Calculated properties

Formula, Symmetry, System, Method, Remark, Excess energy over the bulk crystal (0 K) [eV/atom], Excess energy per nominal surface area (0 K) [J/m²]
NiSi, Pnma, "free-standing 1.84 nm thick (010) film, 11 atomic layers", RPBE on rescaled r2SCAN geometries, not checked against measurements, 0.137, 1.64
scandium trialuminide, Pm-3m, "freestanding 0.47-nm-thick (111)-oriented thin film, 2 atomic layers", PBEsol on rescaled r2SCAN geometries, not checked against measurements, 0.657, 1.47